First-principles data

Task: estimate the r2SCAN result for Ruddlesden-Popper Ba2ZrO4 in I4/mmm.
Answer: lowest Γ-point phonon frequency excluding acoustic modes (imaginary reported as negative) 82.79 cm^-1, average lattice thermal conductivity at 300 K 4.014 W/(m·K), lattice thermal conductivity perpendicular to the c axis at 300 K 4.314 W/(m·K), phonon thermal conductivity along the c-axis at 300 K 3.415 W/(m·K) and directionally averaged lattice thermal conductivity at 300 K without isotope scattering 4.031 W/(m·K)